Computed values

SiH3(NMe2) adsorbed on bare Pd(111), coverage 0.95 per nm², reacted: split into SiC2H7N (on Pd) and 2 × H (on Pd), 2 Si-H bonds opened
functional: vdW-DF2
shortest bond from adsorbate Si to surface Pd: 2.33 angstrom